Calculated properties

Compound, Symmetry, Functional, Atomic volume [Å3/atom]
Pt7InBi2P2 (platinum indium bismuth phosphide), I4/mmm, DFT-r2SCAN, 19.2